Calculations on rutile manganous fluoride (ε_biax = +3.6% in the (001) plane) with PW91 (remark: not the ground state) yield a net spin moment of 1.67 Bohr magnetons per atom.
With TPSS, we obtain for monoclinic Ru-Ir-Co compound RuIr2Co (C2/m, #12) (ε_biax = +1.6% in the (001) plane) a net spin moment of 0.38 Bohr magnetons per atom.
Calculations on orthorhombic CoRuGeSi (Pmn21, #31) with TPSS yield a net spin moment of 0.12 Bohr magnetons per atom.
Calculations on trigonal hafnium vanadium tin selenide Hf2VSnSe8 (P-3m1, #164) with PBE yield a net spin moment of 0.09 Bohr magnetons per atom.